{"compound": "ordered In0.75Ga0.25Te0.5Se0.5", "space_group": "P3m1, trigonal", "system": "substitutional Si impurity at the In site (Si_In) (next to 1 In and 3 Se), site fraction 1/12", "method": "DFT-LDA", "remark": "doubtful", "total spin magnetic moment of the cell [Bohr magnetons]": 0.013, "largest atomic spin magnetic moment [Bohr magnetons]": 0.001}
{"compound": "ordered Hf0.5Zr0.5Mo2", "space_group": "F-43m, cubic", "system": "substitutional vanadium impurity at the Hf site, site fraction 1/4", "method": "PET-OMat-S (machine-learned potential)", "substitution energy [eV]": 1.57}
{"compound": "ordered Ba0.5Sr0.5TaO3", "space_group": "P4/mmm, tetragonal", "system": "substitutional F impurity at the O site (F_O) (site 1 of 3), site fraction 1/24", "method": "GGA-PBEsol", "density of states within about 0.4 eV of the Fermi energy [states/eV per atom]": 0.258}
{"compound": "CaLiN(010) slab", "space_group": "Pnma, orthorhombic", "system": "7.3 Å thick film", "method": "TPSS", "CBM depth below vacuum [eV]": 2.13}
{"compound": "ordered GaP0.5As0.5", "space_group": "Cm, monoclinic", "method": "GGA-PBE", "cell volume per atom [Å3/atom]": 22.5}
{"compound": "CuCrS2", "space_group": "R3m", "system": "(11-20) surface, 3.5 Å film", "method": "r²SCAN", "largest atomic spin magnetic moment [Bohr magnetons]": 3.177}
{"compound": "K2Ag8Te3Se3", "space_group": "Pmm2", "system": "Rb substituting for K (19-fold site), 1 in 4", "method": "GGA-PBEsol", "lattice parameter along the a axis [Å]": 4.307, "b-axis length [Å]": 10.52, "c [Å]": 8.705, "average distance from the impurity site to the 19 nearest atoms [Å]": 3.890, "relative change in mean atomic volume [%]": 0.756}
{"compound": "WC-type NbN", "space_group": "P-6m2", "system": "(11-20) surface, 7.3 Å film", "method": "PET-OMAD-S (machine-learned potential)", "surface energy γ [J m⁻²]": 2.84}